| compound | symmetry | system | functional | remark | result |
|---|---|---|---|---|---|
| Al2La3 | P4/mbm, tetragonal | substitutional Ca on the La site (6-fold site), 1 in 18 | PBEsol | - | density of electronic states g(E) within roughly 0.4 eV on either side of the Fermi level 1.281 states/eV per atom |
| (001)-oriented SnRh8 surface | I4/mmm, tetragonal | 7.7 Å film | PBEsol | - | workfunction 5.11 eV |
| (001)-oriented InZn3 surface | Cmcm, orthorhombic | 8.4 Å film | HSE12 | - | density of electronic states g(E) within roughly 0.2 eV on either side of the Fermi level 0.240 states/eV per atom |
| (101)-oriented NiPd4Mg5 surface | P4/mmm, tetragonal | 11.8 Å film | HSE06 | doubtful | workfunction 3.70 eV |
| GaNi3Pt4 | I4/mmm, tetragonal | - | HSE06 | - | density of electronic states g(E) within roughly 0.2 eV on either side of the Fermi level 0.290 states/eV per atom; spin polarisation near the Fermi level -30.56 %; highest spin moment of any atom 1.286 μB |
| In2IrSr | Cmcm, orthorhombic | substitutional K on the Sr site, 1 in 8 | HISS | - | density of electronic states g(E) within roughly 0.4 eV on either side of the Fermi level 0.408 states/eV per atom |
| (11-20)-oriented CdMgSeTe surface | R3m, rhombohedral | 6.6 Å film | PBEsol | - | E_surf 0.37 J m⁻² |
| (110)-oriented InNbZr2 surface | P4/mmm, tetragonal | 12.4 Å film | LDA (VWN) | doubtful: it includes the strain energy of another functional's geometry | E_surf 1.83 J m⁻² |
| OsTe2 | Pnnm | (010) surface, 12.8 Å film | N12 | - | IP 4.40 eV |
| ZnFrAs | P-6m2, hexagonal | substitutional Ag on the Zn site, 1 in 12 | r²SCAN+rVV10 | - | substitutional energy 1.07 eV |
| Heusler FeCo2Ge | Fm-3m | - | r²SCAN+rVV10 | doubtful | spin polarisation near the Fermi level 25.60 % |
| AlGa2As3 | R3, rhombohedral | substitutional In on the Al site (site 2 of 2), 1 in 4 | r2SCAN | - | substitutional energy 0.60 eV |